Relaxed structures from a DFT study of Ga on Hf's site at the I2 stacking fault on (0001) in Hf (P63/mmc)

They can include metastable forms and reference structures, such as a clean host or a free molecule. Learned potentials proposed many of the starting structures, and made any amorphous part.

A guest at one site (GaHf119), relaxed in r2SCAN:
120
Lattice="9.5955 -5.54 0 0 11.08 0 -1.5993 -0.9233 25.3368" pbc="T T T"
Hf 6.4 -3.695 2.476
Hf 1.598 -0.922 2.485
Hf 4.798 -0.918 2.483
Hf 7.992 -0.926 2.482
Hf 0 1.845 2.485
Hf 3.196 1.845 2.475
Hf 6.402 1.844 2.482
Hf 1.604 4.614 2.483
Hf 4.798 4.623 2.482
Hf 7.998 4.618 2.485
Hf 0.001 7.39 2.476
Hf 3.194 7.385 2.482
Hf 4.792 -2.768 4.993
Hf 8 -2.772 5.008
Hf -0.001 0 5.047
Hf 3.194 -0.003 5.009
Hf 6.396 0 5.014
Hf 1.594 2.768 5.009
Hf 4.802 2.773 4.992
Hf 7.995 2.774 5.008
Hf -0.001 5.534 4.993
Hf 3.198 5.54 5.014
Hf 6.4 5.537 5.008
Hf 1.6 8.314 5.008
Hf 6.362 -3.673 7.506
Hf 4.782 -0.921 7.54
Hf 8.003 -0.939 7.54
Hf 3.235 1.868 7.505
Hf 6.408 1.861 7.54
Hf 1.594 4.602 7.54
Hf 4.815 4.619 7.54
Hf 0 7.346 7.506
Hf 3.188 7.4 7.54
Hf 1.559 -0.9 7.558
Hf 0 1.8 7.558
Hf 8.036 4.64 7.557
Hf 4.798 -2.771 10.08
Hf 8.004 -2.799 10.065
Ga 0.001 0 10.108
Hf 3.165 0.005 10.066
Hf 6.396 -0.001 10.072
Hf 1.587 2.739 10.066
Hf 4.795 2.769 10.08
Hf 8.018 2.795 10.065
Hf -0.001 5.541 10.08
Hf 3.198 5.539 10.072
Hf 6.429 5.546 10.065
Hf 1.578 8.331 10.065
Hf 8.013 -4.625 12.608
Hf 6.424 -1.854 12.627
Hf 1.586 0.916 12.609
Hf 4.778 0.906 12.626
Hf 7.992 0.95 12.627
Hf 3.174 3.685 12.626
Hf 4.819 6.446 12.627
Hf 1.606 6.49 12.627
Hf 0.001 9.252 12.608
Hf 3.241 -1.869 12.665
Hf 0.002 3.742 12.665
Hf 6.357 3.67 12.665
Hf 6.415 -3.705 15.154
Hf 1.593 -0.92 15.154
Hf 4.807 -0.928 15.182
Hf 7.995 -0.914 15.182
Hf 0 1.839 15.154
Hf 3.179 1.835 15.155
Hf 6.388 1.84 15.181
Hf 1.6 4.627 15.182
Hf 4.787 4.612 15.181
Hf 8.002 4.62 15.154
Hf -0.001 7.408 15.154
Hf 3.207 7.381 15.182
Hf 8 -4.617 17.706
Hf 3.197 -1.843 17.717
Hf 6.397 -1.848 17.711
Hf 1.598 0.923 17.706
Hf 4.798 0.925 17.711
Hf 7.999 0.925 17.71
Hf 0.002 3.69 17.717
Hf 3.2 3.693 17.711
Hf 6.401 3.696 17.717
Hf 1.598 6.464 17.711
Hf 4.801 6.465 17.71
Hf 0.001 9.236 17.706
Hf 6.396 -3.694 20.23
Hf 1.598 -0.923 20.234
Hf 4.797 -0.924 20.233
Hf 7.996 -0.925 20.231
Hf 0 1.846 20.234
Hf 3.197 1.846 20.229
Hf 6.396 1.846 20.232
Hf 1.598 4.617 20.233
Hf 4.797 4.616 20.232
Hf 7.995 4.616 20.232
Hf -0.001 7.387 20.23
Hf 3.197 7.387 20.231
Hf 7.996 -4.617 22.764
Hf 3.2 -1.847 22.766
Hf 6.398 -1.846 22.764
Hf 1.601 0.924 22.762
Hf 4.798 0.924 22.764
Hf 7.997 0.922 22.762
Hf 0 3.695 22.766
Hf 3.199 3.693 22.764
Hf 6.398 3.694 22.767
Hf 1.6 6.464 22.764
Hf 4.797 6.464 22.762
Hf 0 9.234 22.764
Hf 6.396 -3.694 25.287
Hf 1.599 -0.924 25.288
Hf 4.797 -0.924 25.289
Hf 7.995 -0.924 25.287
Hf -0.001 1.846 25.288
Hf 3.199 1.847 25.287
Hf 6.396 1.846 25.287
Hf 1.598 4.617 25.289
Hf 4.797 4.616 25.287
Hf 7.996 4.616 25.291
Hf -0.001 7.386 25.287
Hf 3.198 7.386 25.287

A guest at one site (GaHf119), relaxed in r2SCAN:
120
Lattice="9.5955 -5.54 0 0 11.08 0 -1.5993 -0.9233 25.3368" pbc="T T T"
Hf 6.399 -3.692 2.491
Hf 1.61 -0.915 2.489
Hf 4.789 -0.915 2.488
Hf 8.003 -0.926 2.479
Hf 3.199 1.847 2.528
Hf 0.012 1.852 2.489
Hf 6.388 1.852 2.488
Hf 1.602 4.605 2.488
Hf 4.798 4.607 2.488
Hf 7.992 4.614 2.478
Hf 0.002 7.388 2.491
Hf 3.2 7.394 2.479
Hf 8.016 -2.783 4.999
Hf 4.799 -2.747 4.998
Hf -0.037 -0.021 4.983
Hf 3.197 0.041 5.036
Hf 6.432 -0.021 4.983
Hf 1.634 2.749 5.036
Hf 4.762 2.749 5.036
Hf 7.975 2.756 4.999
Hf 0.021 5.529 4.998
Hf 6.375 5.529 4.999
Hf 3.198 5.58 4.983
Hf 1.598 8.334 4.999
Hf 6.398 -3.692 7.526
Hf 1.578 -0.877 7.522
Hf 4.821 -0.878 7.522
Hf 8.035 -0.945 7.534
Hf 0.029 1.805 7.522
Hf 6.369 1.804 7.522
Hf 1.65 4.614 7.522
Hf 4.747 4.614 7.522
Hf 7.959 4.595 7.533
Hf 0.001 7.387 7.526
Hf 3.2 7.431 7.534
Ga 3.198 1.846 7.565
Hf 3.198 0.022 10.032
Hf 1.618 2.758 10.032
Hf 4.778 2.758 10.032
Hf 8.012 -2.795 10.073
Hf 4.81 -2.744 10.073
Hf -0.048 -0.028 10.085
Hf 6.443 -0.027 10.084
Hf 7.978 2.745 10.072
Hf 0.029 5.537 10.073
Hf 6.366 5.536 10.072
Hf 3.198 5.593 10.084
Hf 1.585 8.336 10.073
Hf 7.987 -4.62 12.643
Hf 6.405 -1.852 12.643
Hf 3.198 -1.824 12.603
Hf 1.602 0.925 12.602
Hf 4.794 0.926 12.601
Hf 8.005 0.92 12.643
Hf 0.019 3.682 12.603
Hf 3.199 3.689 12.601
Hf 6.379 3.683 12.603
Hf 1.598 6.473 12.643
Hf 4.799 6.473 12.643
Hf -0.007 9.226 12.643
Hf 6.396 -3.694 15.191
Hf 1.599 -0.921 15.171
Hf 4.795 -0.921 15.17
Hf 8.004 -0.929 15.181
Hf 0.001 1.846 15.171
Hf 3.197 1.846 15.156
Hf 6.393 1.846 15.171
Hf 1.6 4.613 15.17
Hf 4.795 4.613 15.171
Hf 7.987 4.611 15.18
Hf -0.001 7.386 15.191
Hf 3.198 7.396 15.181
Hf 7.999 -4.617 17.716
Hf 3.199 -1.845 17.711
Hf 6.398 -1.844 17.715
Hf 1.602 0.925 17.708
Hf 4.798 0.925 17.709
Hf 7.995 0.923 17.716
Hf 0.001 3.693 17.711
Hf 3.2 3.692 17.709
Hf 6.398 3.694 17.711
Hf 1.602 6.463 17.715
Hf 4.797 6.462 17.716
Hf 0.001 9.236 17.716
Hf 6.396 -3.693 20.238
Hf 1.599 -0.922 20.235
Hf 4.797 -0.923 20.234
Hf 7.996 -0.925 20.238
Hf 0.001 1.845 20.235
Hf 3.197 1.846 20.234
Hf 6.395 1.846 20.235
Hf 1.6 4.616 20.234
Hf 4.796 4.615 20.235
Hf 7.994 4.616 20.237
Hf 0 7.386 20.238
Hf 3.197 7.387 20.238
Hf 7.998 -4.615 22.769
Hf 3.198 -1.846 22.768
Hf 6.397 -1.846 22.769
Hf 1.6 0.924 22.769
Hf 4.798 0.925 22.768
Hf 7.997 0.925 22.769
Hf 0.001 3.693 22.768
Hf 3.2 3.693 22.768
Hf 6.399 3.694 22.768
Hf 1.6 6.463 22.769
Hf 4.799 6.463 22.769
Hf 0.002 9.234 22.769
Hf 3.201 -3.691 25.29
Hf 6.398 -3.697 25.291
Hf 1.599 -0.921 25.294
Hf 4.795 -0.922 25.288
Hf 0.002 1.845 25.294
Hf 3.196 1.845 25.295
Hf 6.396 1.843 25.29
Hf -1.596 4.617 25.29
Hf 1.599 4.613 25.288
Hf 4.794 4.617 25.29
Hf 7.998 4.618 25.289
Hf -0.003 7.389 25.291

A guest at one site (GaHf119), relaxed in r2SCAN:
120
Lattice="9.5955 -5.54 0 0 11.08 0 -1.5993 -0.9233 25.3368" pbc="T T T"
Hf 6.398 -3.692 2.476
Hf 1.595 -0.864 2.474
Hf 4.803 -0.865 2.474
Hf 8.019 -0.936 2.474
Hf 0.05 1.814 2.474
Ga 3.197 1.846 2.474
Hf 6.348 1.813 2.474
Hf 1.653 4.592 2.474
Hf 4.744 4.591 2.474
Hf 7.974 4.604 2.473
Hf 0.001 7.387 2.476
Hf 3.199 7.413 2.474
Hf 8.02 -2.785 4.984
Hf 4.796 -2.742 4.985
Hf -0.033 -0.019 5.005
Hf 3.197 0.043 4.959
Hf 6.427 -0.019 5.005
Hf 1.636 2.748 4.959
Hf 4.76 2.748 4.959
Hf 7.97 2.755 4.984
Hf 0.023 5.525 4.985
Hf 6.371 5.524 4.984
Hf 3.197 5.576 5.005
Hf 1.598 8.338 4.984
Hf 6.398 -3.693 7.51
Hf 1.608 -0.916 7.516
Hf 4.79 -0.916 7.517
Hf 8.002 -0.925 7.523
Hf 3.199 1.847 7.48
Hf 0.011 1.851 7.516
Hf 6.389 1.851 7.516
Hf 1.602 4.607 7.517
Hf 4.798 4.608 7.516
Hf 7.992 4.614 7.522
Hf 0.001 7.387 7.51
Hf 3.2 7.392 7.523
Hf 4.801 -2.773 10.065
Hf 7.992 -2.771 10.065
Hf -0.001 -0.001 10.07
Hf 3.199 0 10.064
Hf 6.398 -0.001 10.07
Hf 1.599 2.77 10.064
Hf 4.798 2.77 10.064
Hf 8 2.768 10.066
Hf -0.001 5.544 10.065
Hf 3.198 5.541 10.07
Hf 6.397 5.544 10.066
Hf 1.596 8.307 10.065
Hf 7.997 -4.616 12.635
Hf 3.199 -1.845 12.633
Hf 6.398 -1.847 12.635
Hf 1.6 0.923 12.635
Hf 4.798 0.924 12.636
Hf 7.996 0.924 12.635
Hf 0.002 3.693 12.633
Hf 3.199 3.694 12.636
Hf 6.398 3.694 12.634
Hf 1.6 6.464 12.635
Hf 4.798 6.463 12.635
Hf 0.001 9.234 12.635
Hf 6.396 -3.693 15.184
Hf 1.599 -0.924 15.183
Hf 4.797 -0.925 15.181
Hf 7.995 -0.924 15.183
Hf -0.001 1.847 15.183
Hf 3.198 1.846 15.183
Hf 6.396 1.847 15.183
Hf 1.598 4.616 15.181
Hf 4.798 4.616 15.183
Hf 7.995 4.616 15.182
Hf -0.001 7.386 15.184
Hf 3.197 7.386 15.183
Hf 7.997 -4.616 17.722
Hf 3.199 -1.847 17.722
Hf 6.398 -1.846 17.722
Hf 1.6 0.924 17.724
Hf 4.799 0.924 17.723
Hf 7.998 0.924 17.723
Hf 0 3.694 17.722
Hf 3.2 3.694 17.723
Hf 6.399 3.694 17.722
Hf 1.601 6.464 17.722
Hf 4.799 6.464 17.723
Hf 0.001 9.234 17.722
Hf 6.396 -3.696 20.244
Hf 1.598 -0.923 20.245
Hf 4.795 -0.923 20.24
Hf 7.997 -0.922 20.245
Hf 0 1.846 20.245
Hf 3.197 1.846 20.245
Hf 6.397 1.844 20.244
Hf 1.598 4.614 20.24
Hf 4.795 4.618 20.244
Hf 7.997 4.617 20.241
Hf -0.003 7.387 20.244
Hf 3.2 7.387 20.245
Hf 8.007 -4.612 22.776
Hf 3.191 -1.839 22.776
Hf 6.404 -1.85 22.771
Hf 1.599 0.923 22.811
Hf 4.79 0.928 22.776
Hf 7.998 0.924 22.785
Hf 0.002 3.683 22.776
Hf 3.198 3.684 22.776
Hf 6.392 3.69 22.771
Hf 1.6 6.471 22.771
Hf 4.799 6.464 22.785
Hf 0.009 9.24 22.776
Hf 3.199 -3.663 25.294
Hf 6.423 -3.71 25.294
Hf 1.598 -0.881 25.317
Hf 4.827 -0.941 25.272
Hf 0.036 1.825 25.317
Hf 3.161 1.825 25.317
Hf 6.37 1.83 25.295
Hf -1.573 4.602 25.294
Hf 4.77 4.602 25.295
Hf 7.965 4.598 25.272
Hf 1.598 4.651 25.272
Hf -0.002 7.417 25.294

A guest at one site (GaHf119), relaxed in r2SCAN:
120
Lattice="9.5955 -5.54 0 0 11.08 0 -1.5993 -0.9233 25.3368" pbc="T T T"
Hf 1.564 -0.902 2.442
Hf 0.001 1.806 2.442
Hf 8.033 4.638 2.442
Hf 6.367 -3.675 2.486
Hf 7.997 -0.952 2.464
Hf 4.773 -0.908 2.464
Hf 3.231 1.865 2.486
Hf 6.424 1.862 2.464
Hf 1.6 4.588 2.464
Hf 4.824 4.632 2.464
Hf 0.001 7.352 2.486
Hf 3.174 7.402 2.464
Hf 0 0 4.946
Hf 4.79 -2.767 4.988
Hf 8.003 -2.776 4.981
Hf 3.189 -0.004 4.98
Hf 6.396 -0.001 4.974
Hf 1.591 2.764 4.98
Hf 4.804 2.773 4.988
Hf 7.997 2.778 4.98
Hf -0.001 5.532 4.988
Hf 3.197 5.539 4.974
Hf 6.404 5.536 4.98
Hf 1.597 8.319 4.981
Hf 6.4 -3.693 7.525
Hf 1.601 -0.923 7.519
Hf 4.799 -0.92 7.522
Hf 7.994 -0.924 7.522
Hf 0.001 1.848 7.519
Hf 3.197 1.846 7.524
Hf 6.4 1.845 7.522
Hf 1.603 4.616 7.522
Hf 4.798 4.62 7.522
Hf 7.996 4.617 7.519
Hf 0.001 7.389 7.525
Hf 3.197 7.385 7.522
Hf 4.798 -2.771 10.069
Hf 7.996 -2.771 10.068
Hf -0.001 -0.001 10.065
Hf 3.198 -0.001 10.068
Hf 6.397 -0.001 10.069
Hf 1.599 2.77 10.068
Hf 4.794 2.768 10.068
Hf 7.995 2.769 10.068
Hf -0.001 5.541 10.069
Hf 3.198 5.54 10.069
Hf 6.396 5.539 10.068
Hf 1.599 8.31 10.068
Hf 7.997 -4.618 12.638
Hf 3.2 -1.848 12.639
Hf 6.397 -1.846 12.639
Hf 1.599 0.923 12.637
Hf 4.797 0.923 12.639
Hf 7.997 0.923 12.638
Hf 0 3.695 12.639
Hf 3.198 3.693 12.639
Hf 6.398 3.694 12.64
Hf 1.6 6.463 12.639
Hf 4.798 6.464 12.638
Hf -0.001 9.235 12.638
Hf 6.396 -3.695 15.186
Hf 1.598 -0.924 15.187
Hf 4.797 -0.924 15.188
Hf 7.995 -0.923 15.187
Hf -0.001 1.846 15.187
Hf 3.197 1.846 15.187
Hf 6.394 1.845 15.187
Hf 1.598 4.616 15.188
Hf 4.795 4.615 15.187
Hf 7.995 4.616 15.187
Hf -0.001 7.387 15.186
Hf 3.198 7.385 15.187
Hf 7.997 -4.617 17.728
Hf 3.2 -1.843 17.726
Hf 6.395 -1.848 17.726
Hf 1.598 0.923 17.723
Hf 4.801 0.922 17.726
Hf 7.997 0.926 17.722
Hf 0.003 3.693 17.726
Hf 3.199 3.697 17.726
Hf 6.399 3.694 17.728
Hf 1.598 6.463 17.726
Hf 4.8 6.463 17.722
Hf 0 9.234 17.728
Hf 6.404 -3.7 20.248
Hf 1.589 -0.927 20.249
Hf 7.995 -0.931 20.242
Hf -0.009 1.84 20.249
Hf 3.204 1.85 20.243
Hf 6.398 1.856 20.249
Hf 4.806 4.613 20.249
Hf -0.003 7.396 20.248
Hf 3.192 7.389 20.242
Hf 4.797 -0.924 20.257
Hf 1.598 4.616 20.257
Hf 7.996 4.617 20.283
Hf 7.997 -4.66 22.798
Hf 6.398 -1.877 22.775
Hf 3.173 -1.83 22.776
Hf 1.631 0.942 22.753
Hf 4.827 0.939 22.775
Hf 7.998 0.889 22.753
Hf 0.002 3.663 22.776
Hf 3.227 3.71 22.775
Hf 6.436 3.716 22.798
Hf 1.574 6.479 22.775
Hf 4.769 6.482 22.753
Hf -0.037 9.256 22.798
Hf 6.393 -3.753 25.284
Hf 1.548 -0.89 25.284
Hf 4.797 -0.924 25.283
Hf 7.996 -0.948 25.283
Hf 0.003 1.786 25.284
Hf 3.22 1.859 25.283
Hf 6.451 1.874 25.284
Hf 1.599 4.617 25.283
Hf 4.849 4.65 25.284
Ga 7.998 4.617 25.288
Hf -0.054 7.413 25.284
Hf 3.177 7.399 25.283
